Computed values

HSE run on Ge₂S₃Te, nanosheet, +1.6% biaxial strain in its plane (remark: doubtful) finished: work function = 5.39 eV
r²SCAN run on WReSeS3, sheet, -1% uniaxial strain along a shortest lattice vector (remark: doubtful) finished: work function = 4.30 eV
r²SCAN+rVV10 run on Nb₂S₃Te, nanosheet (remark: doubtful) finished: work function = 5.96 eV